{"compound": "CoPt4Ni", "space_group": "P4/mmm, #123", "system": "+2.25% uniaxial strain along [100]", "method": "HISS", "V/N [Å³/atom]": 14.4}
{"compound": "Al7P2As3Sb2", "space_group": "R3m, #160", "method": "PBEsol", "V/N [Å³/atom]": 23.8}
{"compound": "Zn2BC2", "space_group": "I4/mmm, #139", "method": "r2SCAN", "V/N [Å³/atom]": 10.6}
{"compound": "SnGe", "space_group": "P63mc", "system": "-0.5% uniaxial strain along [0001]", "method": "PET-OMAD-S (machine-learned potential)", "V/N [Å³/atom]": 28.4}